DFT results

With PBEsol, we obtain for LiLa3In4 (I4mm) a D_calc of 6.561 g cm⁻³, a mean distance to the closest neighbouring atom of 3.135 Å, an a-axis length of 7.271 Å, a c lattice constant of 8.453 Å and a mean Li-site bond distance (CN = 13) of 3.442 Å.